Calculated properties

crystal, case, functional, remark, nuclear quadrupole coupling constant C_Q of ⁷¹Ga [MHz]
InGaZnO4 quenched into the amorphous state at 3 K ps⁻¹, "Ga atom (bonded to 4 O at 1.82 to 1.90 Å), no defects, quench #8", r2SCAN with semicore states, such values missed their lab check; a learned potential made the glass, 14.6